r2SCAN meta-GGA run on CaPd7Ge2 (I4/mmm) finished: average partial charge on calcium by Bader partitioning = 1.34 e, average partial charge on palladium by Bader partitioning = -0.34 e, average partial charge on germanium by Bader partitioning = 0.52 e